Calculated properties

PBEsol gives Ga substituting for Pt in HfIrPtNi (Pmmm) (1 in 8) a mean density of states in a window of roughly ±0.4 eV centred on EF of 0.544 states/eV per atom, a M_tot per cell of 0.000 μB and a maximum local spin moment of 0.000 μB.
HISS predicts that the (010) surface of Y2FeIrGa4 (Amm2) (8.4 Å film) (remark: not the ground state) has a vacuum work function of 4.1 eV.
r2SCAN gives a neutral Pd vacancy in Sc2Pd2Ga (Immm) (30-atom cell) a mean density of states in a window of roughly ±0.4 eV centred on EF of 0.668 states/eV per atom.
SevenNet-0 (machine-learned potential) gives tetragonal CeRh2Ge2(100) surface (I4/mmm) (film thickness 4.1 Å) a surface formation energy of 1.1 J/m2.
PET-OMat-S (machine-learned potential) gives orthorhombic Li3ClI2(100) surface (Imm2) (film thickness 4.3 Å) a surface formation energy of 0.1 J/m2.
LDA predicts that the (10-10) surface of ScAgSn (P63mc) (3.9 Å film) has a mean density of states in a window of roughly ±0.2 eV centred on EF of 1.256 states/eV per atom.
r2SCAN predicts that orthorhombic NbW(010) surface (Cmmm) (film thickness 4.5 Å) has a mean NN distance of 2.670 Å, a slab thickness d between the centres of the outermost atoms of 2.297 Å and a minimum interatomic distance of 2.541 Å.
HSEsol gives WTi2VC4 (C2/m) a mean density of states in a window of roughly ±0.2 eV centred on EF of 0.306 states/eV per atom.
PBEsol predicts that trigonal bismuth trisulfide (P31c) has a calculated density of 6.899 g/cm³, a mean NN distance of 2.593 Å, a cell parameter a of 9.032 Å, a c of 7.006 Å and an average distance from S to its 3 nearest neighbors of 2.748 Å. In experiments on Bi2S3 (bismuthinite, Pnma), the density is 6.8 g/cm³ (specific gravity of mineral).
r²SCAN+D3(BJ) gives HfZrTaTe4Se2 (Cm) an atomic volume of 28 Å³/atom.
r²SCAN+D4 gives the (100) surface of Hg3Zn2Te5 (Imm2) (8.9 Å film) (remark: doubtful: it includes the strain energy of another functional's geometry) a surface formation energy of 0.3 J/m2.
PBEsol gives neutral In on the P site in orthorhombic In5GaP4Sb2 (C222) (24-atom supercell, elemental reference states) (remark: doubtful: it relaxed to a cell whose proportions differ from the given one's by over 8%) an energy of formation of 1.8 eV.